Computed values

1. substrate-free ZrO$_2$ film 8 cation layers thick, cut parallel to the (112) plane of the tetragonal P42/nmc crystal, 3.6 × 3.6 × 5.2 Å cell setting, +1.5% equibiaxial strain, adsorbate-free: PBEsol on r²SCAN+rVV10 geometries (remark: not checked against measurements) E$_{rel}$ of the parent bulk at equal strain (ref. unstrained bulk m-phase, P21/c) 95.8 meV per cation
2. substrate-free HfO$_2$ film 8 cation layers thick, cut parallel to the (112) plane of the tetragonal P42/nmc crystal, 3.6 × 3.6 × 5.2 Å cell setting, +1.5% equibiaxial strain, adsorbate-free: HSE06 on r²SCAN+rVV10 geometries (remark: not checked against measurements) E$_{rel}$ of the parent bulk at equal strain (ref. unstrained bulk m-phase, P21/c) 166.6 meV per cation
3. freestanding (001)-oriented Hf$_{0.5}$Zr$_{0.5}$O$_2$ thin film 6 cation layers thick, cut from the ferroelectric orthorhombic Pca2_1 phase, polar axis c, Hf and Zr in alternate planes, at -1.5% biaxial strain, bare, faces named by its polarization as cut: HSE06 on r²SCAN+rVV10 geometries (remark: not checked against measurements) E$_{rel}$ of the parent bulk at equal strain (ref. unstrained bulk m-phase, P21/c) 89.3 meV per cation